Compound & Space group & Case & Theory & Nearest-neighbor Mo-S distance (charge state -1) [Å] & Mo off-site displacement, q = -1 [Å] \\
\hline
cubic ordered ZnSe0.25S0.75 & P-43m, cubic & Mo substituting for Zn (Mo_Zn), ordered alloy & DD-RSH-CAM & 2.48 & 0.42 \\